Relaxed structures from a DFT study of O on C's site at the Si core of the Frank partial of vacancy type in SiC (P63mc)

They can include metastable forms and reference structures, such as a clean host or a free molecule. Learned potentials proposed many of the starting structures, and made any amorphous part.

The defect in the perfect supercell (C383OSi384), relaxed in r2SCAN:
768
Lattice="15.992 -20.1532 0 15.992 20.1532 0 0 0 12.3107" pbc="T T T"
C 10.666 -13.229 0.002
C 15.991 -13.217 0.002
Si 14.217 -12.591 0
C 8.887 -10.702 0.002
C 14.215 -10.697 0
Si 10.663 -10.078 0.002
C 10.662 -8.189 0.001
C 21.323 -8.186 -0.001
Si 7.108 -7.558 0
Si 12.438 -7.556 0
Si 23.1 -7.557 0.001
C 7.106 -5.663 -0.001
C 12.437 -5.662 -0.001
C 17.769 -5.66 0
C 23.1 -5.662 0.003
Si 5.329 -5.039 0
Si 10.66 -5.039 -0.001
Si 15.992 -5.037 0
Si 21.323 -5.038 0.002
Si 26.653 -5.043 0.005
C 26.653 -3.154 0.007
C 15.992 -3.149 0
C 21.323 -3.15 0.003
Si 3.549 -2.518 0.002
Si 14.214 -2.519 -0.001
Si 19.547 -2.519 0.002
Si 24.877 -2.52 0.006
C 30.159 -0.694 0.031
C 19.548 -0.624 0.002
C 24.88 -0.625 0.007
Si 15.992 -0.001 0
Si 21.325 -0.001 0.004
Si 26.659 -0.003 0.011
C 15.993 1.887 0
C 21.327 1.888 0.004
C 26.674 1.886 0.009
Si 17.77 2.518 0.002
Si 23.105 2.518 0.006
Si 28.462 2.517 0.014
C 17.771 4.412 0.002
C 23.104 4.412 0.005
Si 15.993 5.035 0.001
Si 21.326 5.036 0.004
Si 26.661 5.035 0.004
C 15.994 6.924 0.001
C 21.326 6.925 0.003
Si 14.216 7.554 0
Si 19.548 7.555 0.002
Si 24.881 7.556 0.003
C 14.216 9.448 0.001
C 19.548 9.45 0.002
Si 10.662 10.072 -0.001
Si 15.993 10.071 0.002
Si 21.325 10.074 0.002
C 10.661 11.961 0.002
C 15.993 11.959 0.004
C 21.323 11.963 0.001
Si 12.438 12.588 0.004
Si 17.77 12.59 0.003
C 12.437 14.482 0.007
C 17.768 14.485 0.003
Si 15.99 15.102 0.007
C 15.984 16.992 0.018
Si 14.188 17.588 0.015
Si 15.923 20.001 0.119
O 15.691 -18.689 0.492
C 2.566 1.904 1.444
C 15.121 -15.817 1.508
Si 13.335 -15.137 1.533
Si 18.665 -15.097 1.524
C 13.337 -13.242 1.539
C 18.661 -13.212 1.535
Si 11.556 -12.603 1.541
Si 16.882 -12.59 1.535
C 11.554 -10.706 1.54
C 16.882 -10.696 1.537
C 22.212 -10.699 1.535
Si 7.998 -10.078 1.54
Si 13.328 -10.076 1.539
Si 18.659 -10.073 1.536
C 7.996 -8.189 1.539
C 13.327 -8.188 1.539
C 18.658 -8.185 1.537
C 23.988 -8.189 1.539
Si 9.773 -7.558 1.539
Si 15.103 -7.556 1.538
Si 20.435 -7.555 1.538
Si 25.765 -7.561 1.541
C 9.772 -5.663 1.538
C 15.103 -5.661 1.538
C 20.434 -5.661 1.54
C 25.765 -5.666 1.544
Si 7.995 -5.039 1.538
Si 13.326 -5.038 1.538
Si 18.657 -5.037 1.539
Si 23.988 -5.04 1.543
C 2.67 -3.168 1.542
C 7.993 -3.15 1.536
C 23.988 -3.151 1.545
C 13.326 -3.15 1.538
C 18.658 -3.149 1.54
Si 6.216 -2.518 1.536
Si 11.548 -2.519 1.536
Si 16.881 -2.519 1.539
Si 22.212 -2.519 1.543
C 6.214 -0.623 1.53
C 11.549 -0.625 1.534
C 16.881 -0.624 1.539
C 22.213 -0.625 1.543
Si 2.638 0.008 1.52
Si 7.991 0 1.531
Si 13.326 -0.001 1.536
Si 18.659 -0.001 1.541
Si 23.99 -0.002 1.546
C 7.991 1.888 1.527
C 13.327 1.887 1.536
C 18.66 1.888 1.541
C 23.994 1.886 1.545
Si 4.389 2.522 1.494
Si 9.769 2.518 1.532
Si 15.104 2.518 1.538
Si 20.438 2.518 1.543
Si 25.772 2.517 1.548
C 4.438 4.416 1.522
C 9.772 4.413 1.533
C 15.105 4.412 1.539
C 20.437 4.412 1.543
C 25.771 4.412 1.544
Si 7.995 5.037 1.53
Si 13.327 5.035 1.537
Si 18.66 5.036 1.541
Si 23.993 5.036 1.543
C 7.996 6.926 1.533
C 13.328 6.924 1.538
C 18.66 6.924 1.541
C 23.992 6.924 1.542
Si 6.22 7.559 1.531
Si 11.55 7.554 1.536
Si 16.883 7.554 1.54
Si 22.214 7.555 1.542
C 11.55 9.449 1.538
C 16.882 9.448 1.541
C 22.213 9.45 1.541
Si 7.997 10.075 1.536
Si 13.327 10.07 1.54
Si 18.659 10.072 1.541
C 13.326 11.958 1.543
C 18.659 11.96 1.542
Si 15.103 12.587 1.544
Si 20.436 12.591 1.54
C 15.102 14.48 1.548
C 20.437 14.484 1.54
Si 18.661 15.102 1.542
C 29.307 -3.174 1.559
Si 27.532 -2.532 1.553
C 0.891 -0.69 1.593
C 27.523 -0.639 1.56
Si 29.29 -0.027 1.569
C 29.261 1.868 1.594
Si 13.321 15.097 1.552
Si 16.886 17.59 1.569
Si 15.021 -17.714 1.678
Si 17.749 -17.635 3.042
C 5.301 1.89 3.043
C 15.981 -18.284 3.142
C 17.772 -15.74 3.058
Si 15.997 -15.135 3.062
C 10.665 -13.229 3.081
C 15.99 -13.24 3.066
C 21.323 -13.226 3.068
Si 14.218 -12.601 3.076
Si 19.548 -12.588 3.071
C 8.886 -10.702 3.079
C 14.217 -10.704 3.076
C 19.548 -10.695 3.074
Si 10.664 -10.079 3.078
Si 15.992 -10.075 3.075
Si 21.324 -10.074 3.074
C 10.662 -8.19 3.077
C 15.992 -8.187 3.076
C 21.323 -8.186 3.077
Si 7.108 -7.558 3.078
Si 12.438 -7.557 3.077
Si 17.769 -7.555 3.076
Si 23.1 -7.557 3.079
C 7.107 -5.663 3.077
C 12.437 -5.662 3.077
C 17.768 -5.661 3.078
C 23.1 -5.663 3.081
Si 5.33 -5.04 3.078
Si 10.66 -5.039 3.076
Si 15.992 -5.037 3.077
Si 21.323 -5.038 3.08
Si 26.651 -5.046 3.087
C 10.659 -3.15 3.075
C 26.648 -3.158 3.091
C 5.327 -3.15 3.075
C 15.992 -3.149 3.078
C 21.323 -3.15 3.081
Si 3.55 -2.518 3.075
Si 8.882 -2.519 3.074
Si 14.214 -2.519 3.076
Si 19.546 -2.519 3.08
Si 24.873 -2.523 3.087
C 3.541 -0.617 3.063
C 8.882 -0.624 3.07
C 14.215 -0.624 3.076
C 19.547 -0.624 3.08
C 24.87 -0.629 3.09
C 30.2 -0.639 3.099
Si 5.319 0.002 3.064
Si 10.659 -0.001 3.072
Si 15.993 -0.001 3.078
Si 21.324 -0.001 3.082
Si 26.642 -0.007 3.096
C 10.66 1.887 3.07
C 15.994 1.887 3.078
C 21.326 1.887 3.083
C 26.634 1.882 3.101
Si 7.091 2.519 3.057
Si 12.437 2.518 3.074
Si 17.771 2.518 3.08
Si 23.103 2.518 3.085
Si 28.398 2.514 3.116
C 7.104 4.414 3.067
C 12.438 4.412 3.075
C 17.771 4.412 3.08
C 23.104 4.412 3.083
C 28.433 4.408 3.082
Si 5.328 5.037 3.063
Si 10.661 5.036 3.072
Si 15.994 5.035 3.078
Si 21.326 5.036 3.082
Si 26.656 5.037 3.083
C 10.662 6.924 3.074
C 15.994 6.924 3.079
C 21.326 6.924 3.081
Si 8.885 7.556 3.072
Si 14.217 7.554 3.077
Si 19.548 7.555 3.08
Si 24.879 7.556 3.08
C 14.216 9.448 3.079
C 19.548 9.449 3.08
C 8.885 9.451 3.075
Si 10.661 10.072 3.077
Si 15.993 10.071 3.08
Si 21.325 10.073 3.08
C 10.66 11.96 3.081
C 15.992 11.959 3.083
C 21.324 11.962 3.08
Si 12.437 12.587 3.084
Si 17.77 12.589 3.082
C 12.435 14.479 3.089
C 17.769 14.482 3.082
Si 15.989 15.097 3.09
C 15.986 16.98 3.1
Si 14.211 17.617 3.093
Si 15.988 20.127 3.117
C 15.104 -15.743 4.61
Si 13.328 -15.117 4.62
Si 18.659 -15.115 4.6
C 13.329 -13.228 4.617
C 18.659 -13.225 4.606
Si 11.552 -12.597 4.619
Si 16.881 -12.599 4.606
C 11.551 -10.702 4.618
C 16.881 -10.702 4.61
C 22.213 -10.7 4.612
Si 7.998 -10.078 4.618
Si 13.328 -10.078 4.615
Si 18.658 -10.075 4.612
C 7.996 -8.189 4.617
C 13.327 -8.188 4.615
C 18.657 -8.186 4.615
C 23.988 -8.189 4.617
Si 9.773 -7.558 4.616
Si 15.103 -7.555 4.615
Si 20.434 -7.556 4.616
Si 25.765 -7.561 4.62
C 9.772 -5.663 4.615
C 15.103 -5.661 4.616
C 20.434 -5.661 4.618
C 25.764 -5.667 4.624
Si 7.995 -5.039 4.615
Si 13.326 -5.038 4.615
Si 18.657 -5.037 4.617
Si 23.987 -5.041 4.622
C 2.665 -3.154 4.618
C 23.987 -3.152 4.625
C 29.316 -3.159 4.631
C 7.993 -3.15 4.613
C 13.325 -3.15 4.615
C 18.658 -3.149 4.618
Si 6.216 -2.518 4.612
Si 11.548 -2.519 4.614
Si 16.881 -2.518 4.617
Si 22.21 -2.52 4.622
Si 27.539 -2.525 4.628
C 0.888 -0.639 4.644
C 6.213 -0.623 4.604
C 11.548 -0.624 4.612
C 16.881 -0.624 4.617
C 22.21 -0.625 4.623
C 27.538 -0.63 4.631
Si 2.662 -0.001 4.609
Si 7.991 0 4.606
Si 13.326 -0.001 4.614
Si 18.659 -0.001 4.619
Si 23.985 -0.003 4.628
Si 29.314 -0.006 4.638
C 2.659 1.888 4.583
C 7.988 1.888 4.598
C 13.327 1.887 4.613
C 18.66 1.887 4.62
C 23.984 1.886 4.63
C 29.31 1.884 4.643
Si 4.435 2.519 4.593
Si 9.768 2.518 4.606
Si 15.104 2.518 4.616
Si 20.438 2.518 4.622
Si 25.757 2.517 4.636
C 4.442 4.414 4.602
C 9.772 4.413 4.61
C 15.105 4.412 4.617
C 20.438 4.412 4.621
C 25.768 4.412 4.624
Si 7.995 5.037 4.606
Si 13.328 5.035 4.614
Si 18.66 5.035 4.619
Si 23.991 5.037 4.623
C 7.997 6.926 4.609
C 13.328 6.924 4.615
C 18.66 6.924 4.619
C 23.991 6.925 4.62
Si 6.221 7.558 4.607
Si 11.551 7.555 4.614
Si 16.883 7.554 4.618
Si 22.214 7.556 4.62
C 11.55 9.449 4.616
C 16.882 9.448 4.619
C 22.213 9.45 4.619
Si 7.997 10.075 4.614
Si 13.327 10.07 4.618
Si 18.659 10.072 4.619
C 13.326 11.958 4.622
C 18.659 11.961 4.62
Si 15.103 12.588 4.623
Si 20.435 12.593 4.618
C 15.101 14.48 4.628
C 20.434 14.488 4.617
Si 13.325 15.106 4.627
Si 18.658 15.11 4.619
Si 16.88 17.622 4.633
Si 15.097 -17.638 4.652
Si 17.772 -17.633 6.128
C 17.772 -15.737 6.138
Si 15.996 -15.111 6.144
C 15.995 -13.223 6.148
C 21.325 -13.225 6.145
Si 19.548 -12.592 6.144
C 19.547 -10.698 6.149
C 3.553 -0.625 6.149
C 8.88 -0.624 6.147
Si 5.329 0.001 6.145
Si 10.658 -0.001 6.149
C 5.334 1.889 6.131
C 10.659 1.887 6.146
Si 7.108 2.519 6.139
C 7.109 4.414 6.145
Si 5.333 5.039 6.141
Si 10.662 5.036 6.15
Si 8.886 7.556 6.149
C 15.997 -18.267 6.162
C 10.664 -13.227 6.159
Si 14.218 -12.594 6.154
C 8.886 -10.702 6.157
C 14.217 -10.699 6.154
Si 10.663 -10.077 6.156
Si 15.993 -10.075 6.15
Si 21.324 -10.075 6.15
C 10.662 -8.188 6.155
C 15.992 -8.186 6.152
C 21.323 -8.187 6.154
Si 7.108 -7.558 6.156
Si 12.438 -7.557 6.154
Si 17.769 -7.554 6.153
Si 23.1 -7.558 6.156
C 7.107 -5.663 6.155
C 12.437 -5.662 6.154
C 17.768 -5.66 6.155
C 23.099 -5.663 6.16
Si 5.33 -5.04 6.155
Si 10.66 -5.038 6.154
Si 15.991 -5.037 6.155
Si 21.323 -5.038 6.158
Si 26.653 -5.042 6.163
C 5.329 -3.151 6.153
C 26.653 -3.153 6.167
C 10.659 -3.15 6.153
C 15.992 -3.149 6.155
C 21.323 -3.15 6.16
Si 3.553 -2.52 6.155
Si 8.882 -2.519 6.152
Si 14.214 -2.519 6.154
Si 19.546 -2.519 6.158
Si 24.876 -2.521 6.164
C 14.215 -0.624 6.153
C 19.547 -0.624 6.159
C 24.877 -0.626 6.165
C 30.208 -0.628 6.173
Si 0.001 -0.003 6.176
Si 15.992 -0.001 6.155
Si 21.324 -0.001 6.162
Si 26.654 -0.003 6.17
C 15.993 1.887 6.155
C 21.326 1.888 6.164
C 26.654 1.886 6.173
Si 12.437 2.518 6.151
Si 17.771 2.518 6.158
Si 23.104 2.518 6.168
Si 28.429 2.518 6.18
C 12.439 4.412 6.152
C 17.771 4.412 6.158
C 23.104 4.413 6.162
C 28.433 4.413 6.162
Si 15.993 5.035 6.156
Si 21.326 5.036 6.16
Si 26.657 5.037 6.162
C 10.662 6.924 6.151
C 15.994 6.924 6.156
C 21.326 6.925 6.159
Si 14.217 7.554 6.155
Si 19.548 7.555 6.158
Si 24.879 7.557 6.159
C 14.217 9.448 6.157
C 19.548 9.45 6.158
C 8.886 9.451 6.152
Si 10.662 10.073 6.155
Si 15.993 10.072 6.158
Si 21.324 10.074 6.158
C 10.662 11.962 6.158
C 15.993 11.96 6.161
C 21.323 11.963 6.157
Si 12.438 12.591 6.16
Si 17.77 12.592 6.159
C 12.437 14.485 6.165
C 17.769 14.488 6.159
Si 15.991 15.109 6.165
C 15.991 16.997 6.171
Si 14.215 17.629 6.169
Si 15.113 -17.629 7.689
C 15.111 -15.734 7.682
Si 13.334 -15.113 7.697
Si 18.664 -15.11 7.676
C 13.33 -13.224 7.695
C 18.662 -13.22 7.682
Si 11.553 -12.595 7.697
Si 16.887 -12.584 7.683
C 11.551 -10.7 7.695
C 16.884 -10.692 7.688
C 22.213 -10.699 7.689
Si 7.998 -10.078 7.696
Si 13.328 -10.075 7.693
Si 18.66 -10.07 7.687
C 7.996 -8.189 7.695
C 13.327 -8.186 7.693
C 18.658 -8.183 7.691
C 23.989 -8.189 7.695
Si 9.773 -7.557 7.694
Si 15.104 -7.555 7.692
Si 20.435 -7.555 7.693
Si 25.765 -7.559 7.697
C 9.772 -5.662 7.693
C 15.103 -5.661 7.693
C 20.434 -5.66 7.696
C 25.764 -5.664 7.701
Si 7.995 -5.038 7.693
Si 13.326 -5.038 7.693
Si 18.657 -5.037 7.695
Si 23.988 -5.039 7.699
C 2.664 -3.151 7.697
C 23.989 -3.15 7.702
C 29.319 -3.153 7.707
C 7.993 -3.15 7.692
C 13.325 -3.149 7.693
C 18.657 -3.149 7.696
Si 6.216 -2.518 7.691
Si 11.548 -2.519 7.692
Si 16.88 -2.518 7.695
Si 22.212 -2.519 7.699
Si 27.543 -2.52 7.705
C 0.891 -0.625 7.716
C 6.215 -0.624 7.687
C 11.547 -0.624 7.689
C 16.881 -0.624 7.695
C 22.215 -0.624 7.701
C 27.546 -0.625 7.707
Si 2.667 0.002 7.688
Si 7.993 0 7.687
Si 13.325 -0.001 7.691
Si 18.658 -0.001 7.697
Si 23.993 -0.001 7.705
Si 29.323 0 7.712
C 2.684 1.89 7.653
C 8 1.889 7.679
C 13.326 1.887 7.691
C 18.659 1.888 7.697
C 24 1.888 7.709
C 29.332 1.889 7.712
Si 4.454 2.522 7.669
Si 9.774 2.519 7.685
Si 15.103 2.518 7.693
Si 20.437 2.518 7.7
Si 25.782 2.519 7.716
C 4.448 4.417 7.678
C 9.775 4.413 7.688
C 15.104 4.412 7.694
C 20.437 4.413 7.699
C 25.771 4.413 7.703
Si 7.999 5.038 7.684
Si 13.327 5.035 7.692
Si 18.66 5.036 7.697
Si 23.993 5.036 7.701
C 7.998 6.927 7.687
C 13.328 6.924 7.693
C 18.66 6.924 7.697
C 23.991 6.925 7.698
Si 6.222 7.56 7.684
Si 11.551 7.555 7.691
Si 16.883 7.554 7.696
Si 22.214 7.556 7.697
C 11.551 9.449 7.693
C 16.883 9.449 7.697
C 22.213 9.451 7.697
Si 7.997 10.076 7.691
Si 13.328 10.072 7.695
Si 18.659 10.074 7.697
C 13.328 11.96 7.698
C 18.658 11.963 7.697
Si 15.104 12.592 7.7
Si 20.435 12.595 7.696
C 15.104 14.489 7.705
C 20.434 14.49 7.695
Si 13.326 15.11 7.703
Si 18.657 15.113 7.697
Si 16.881 17.634 7.707
Si 15.99 -20.139 9.25
C 16.026 -18.262 9.183
Si 17.796 -17.632 9.183
C 17.778 -15.732 9.214
Si 16.005 -15.088 9.208
C 10.666 -13.228 9.236
C 16.001 -13.207 9.22
C 21.326 -13.221 9.222
Si 14.218 -12.589 9.232
Si 19.551 -12.583 9.219
C 8.886 -10.702 9.235
C 14.216 -10.695 9.232
C 19.548 -10.691 9.225
Si 10.662 -10.076 9.234
Si 15.994 -10.073 9.229
Si 21.325 -10.073 9.228
C 10.662 -8.187 9.233
C 15.993 -8.185 9.231
C 21.324 -8.185 9.232
Si 7.108 -7.557 9.234
Si 12.438 -7.556 9.232
Si 17.769 -7.554 9.231
Si 23.101 -7.557 9.234
C 7.106 -5.662 9.233
C 12.437 -5.661 9.232
C 17.769 -5.66 9.233
C 23.1 -5.662 9.237
Si 5.329 -5.038 9.233
Si 10.66 -5.038 9.232
Si 15.992 -5.037 9.232
Si 21.323 -5.038 9.235
Si 26.653 -5.041 9.239
C 26.655 -3.151 9.243
C 5.326 -3.149 9.232
C 10.659 -3.15 9.231
C 15.991 -3.149 9.233
C 21.323 -3.149 9.237
Si 3.549 -2.515 9.234
Si 8.882 -2.518 9.23
Si 14.214 -2.519 9.232
Si 19.546 -2.518 9.235
Si 24.879 -2.518 9.241
C 3.543 -0.621 9.234
C 8.881 -0.624 9.227
C 14.214 -0.624 9.231
C 19.548 -0.624 9.236
C 24.885 -0.623 9.243
Si 5.327 0.003 9.226
Si 10.659 -0.001 9.228
Si 15.992 -0.001 9.233
Si 21.325 0 9.238
Si 26.666 0.002 9.249
C 5.345 1.891 9.207
C 10.66 1.888 9.227
C 15.992 1.887 9.233
C 21.327 1.888 9.239
Si 7.115 2.52 9.217
Si 12.438 2.518 9.23
Si 17.77 2.518 9.235
Si 23.106 2.519 9.243
C 7.112 4.416 9.222
C 12.439 4.412 9.231
C 17.77 4.412 9.235
C 23.104 4.413 9.239
C 28.442 4.415 9.239
Si 5.338 5.043 9.217
Si 10.662 5.036 9.228
Si 15.993 5.035 9.234
Si 21.326 5.036 9.238
Si 26.662 5.035 9.24
C 10.662 6.925 9.229
C 15.994 6.924 9.234
C 21.326 6.925 9.236
Si 8.885 7.557 9.227
Si 14.216 7.554 9.233
Si 19.549 7.555 9.235
Si 24.881 7.556 9.236
C 14.217 9.448 9.234
C 8.885 9.451 9.23
C 19.548 9.45 9.235
Si 10.662 10.073 9.232
Si 15.994 10.072 9.235
Si 21.324 10.075 9.235
C 10.661 11.961 9.235
C 15.993 11.961 9.237
C 21.323 11.964 9.235
Si 12.437 12.589 9.236
Si 17.769 12.594 9.236
C 12.436 14.482 9.238
C 17.768 14.49 9.237
Si 15.993 15.115 9.243
Si 14.215 17.633 9.246
C 30.212 -0.625 9.25
C 26.69 1.89 9.259
Si 28.488 2.52 9.274
C 15.993 17.01 9.25
C 15.112 -15.671 10.74
Si 18.675 -15.086 10.744
C 2.706 1.894 10.705
Si 4.459 2.526 10.742
Si 15.312 -17.536 10.751
Si 13.333 -15.1 10.766
C 13.326 -13.214 10.772
C 18.665 -13.205 10.755
Si 11.552 -12.591 10.774
Si 16.883 -12.587 10.766
C 11.55 -10.697 10.772
C 16.881 -10.694 10.77
C 22.212 -10.699 10.767
Si 7.998 -10.078 10.774
Si 13.327 -10.074 10.772
Si 18.659 -10.072 10.767
C 7.997 -8.189 10.773
C 13.327 -8.186 10.771
C 18.658 -8.184 10.77
C 23.989 -8.189 10.772
Si 9.773 -7.557 10.772
Si 15.104 -7.555 10.77
Si 20.435 -7.555 10.771
Si 25.765 -7.56 10.774
C 9.772 -5.662 10.771
C 15.103 -5.661 10.771
C 20.434 -5.661 10.773
C 25.765 -5.665 10.777
Si 7.995 -5.038 10.771
Si 13.326 -5.038 10.771
Si 18.657 -5.037 10.772
Si 23.989 -5.039 10.776
C 23.989 -3.15 10.778
C 29.314 -3.17 10.776
C 2.656 -3.141 10.776
C 7.993 -3.15 10.769
C 13.325 -3.149 10.771
C 18.658 -3.149 10.773
Si 6.216 -2.518 10.77
Si 11.548 -2.519 10.77
Si 16.88 -2.518 10.772
Si 22.213 -2.519 10.776
Si 27.546 -2.519 10.781
C 0.856 -0.575 10.835
C 6.214 -0.623 10.766
C 11.548 -0.624 10.768
C 16.881 -0.624 10.772
C 22.215 -0.624 10.777
C 27.558 -0.618 10.786
Si 2.66 0.017 10.776
Si 7.992 0.001 10.765
Si 13.326 -0.001 10.77
Si 18.659 -0.001 10.774
Si 23.993 0 10.78
Si 29.346 0.007 10.796
C 7.994 1.889 10.763
C 13.326 1.887 10.769
C 18.66 1.888 10.774
C 23.998 1.888 10.78
C 29.444 1.903 10.825
Si 9.771 2.519 10.766
Si 15.104 2.518 10.772
Si 20.437 2.518 10.777
Si 25.78 2.517 10.785
C 4.452 4.421 10.752
C 9.773 4.413 10.767
C 15.104 4.412 10.772
C 20.437 4.413 10.776
C 25.772 4.412 10.778
Si 7.997 5.038 10.764
Si 13.327 5.035 10.77
Si 18.66 5.036 10.774
Si 23.994 5.036 10.777
C 7.997 6.927 10.766
C 13.328 6.924 10.771
C 18.66 6.924 10.774
C 23.992 6.925 10.775
Si 6.22 7.56 10.764
Si 11.55 7.555 10.769
Si 16.883 7.554 10.773
Si 22.215 7.556 10.775
C 11.55 9.449 10.771
C 16.882 9.449 10.774
C 22.213 9.451 10.774
Si 7.997 10.076 10.769
Si 13.328 10.071 10.773
Si 18.659 10.073 10.774
C 13.327 11.96 10.775
C 18.658 11.962 10.774
Si 15.104 12.589 10.776
Si 20.433 12.596 10.774
C 15.103 14.484 10.778
C 20.431 14.493 10.773
Si 13.323 15.1 10.775
Si 18.653 15.117 10.775
Si 16.87 17.644 10.794
Si 17.699 -17.532 12.111
C 17.797 -15.667 12.284
Si 16.006 -15.106 12.289
C 21.323 -13.223 12.302
Si 19.548 -12.587 12.303
C 19.547 -10.694 12.306
Si 15.992 -10.073 12.309
Si 21.324 -10.074 12.307
C 15.992 -8.185 12.309
Si 17.769 -7.555 12.309
C 5.326 -3.15 12.309
C 10.659 -3.15 12.308
Si 8.882 -2.519 12.307
C 3.545 -0.622 12.307
C 8.882 -0.624 12.305
C 14.215 -0.624 12.309
Si 5.323 0.002 12.303
Si 10.659 -0.001 12.306
C 5.322 1.891 12.292
C 10.66 1.888 12.305
Si 7.101 2.52 12.301
Si 12.437 2.518 12.308
C 7.106 4.415 12.301
C 12.438 4.412 12.309
C 28.441 4.412 12.308
Si 5.33 5.041 12.297
Si 10.661 5.036 12.306
C 10.662 6.925 12.307
Si 8.885 7.556 12.306
C 8.885 9.451 12.308
